Computed values

Formula, System, Method, Remark, "Cl 2p3/2 binding energy (referenced to the vacuum level of the adsorbate-free surface, calibrated to one measured line) [eV]"
Si(111) surface with each outermost Si atom capped by one Cl atom, "surface Cl atom (bonded to Al of the adsorbate; 3.0 Å above the adsorbate-free surface's top heavy atom) beside reacted AlMe2(OiPr) (split into C4H10AlClO (with Cl from the slab, with no bond to the surface) and CH3 (on Si)), coverage = 0.87/nm2", HSE06 ΔSCF on r2SCAN+rVV10 geometries, "its lab check passed, but had no case like this; other products may be lower", 204.45